First-principles data

compound & symmetry & functional & remark & result \\
\hline
InB3AsBi3 & Amm2 & r2SCAN & - & density ρ 7.705 g/cm^3; avg. NN distance rNN 2.303 Å; a 3.979 Å; lattice parameter b 8.008 Å; unit cell dimension c 11.49 Å; avg. NN distance at the B site (4 neighbors) 2.395 Å \\
CsAlC₂O₆ & #148 & PBEsol & - & incompressibility 63 GPa \\
Cd₂Ge₂PAs₃ & #5 & PET-OMAD-S (machine-learned potential) & - & lowest zone-center optical phonon frequency (negative if imaginary) 43.87 cm^-1 \\
LaPdGe₂Sn & #107 & r2SCAN & without LO-TO splitting & highest Γ-point phonon frequency 216 cm^-1 \\